aqueous [Cd(C3H4N2)(OH)(H2O)4]⁺, octahedral, singlet, ligand bound by 1 ring N, protonated at ring N; ligand, in any protonation state: imidazole by B3LYP-D4/C-PCM with no outer waters -> Cd–N(ring) bond length 2.228 angstrom, cadmium–hydroxide bond length 2.137 angstrom, min. Cd–water bond length 2.478 angstrom, Cd–H2O bond length (max) 2.491 angstrom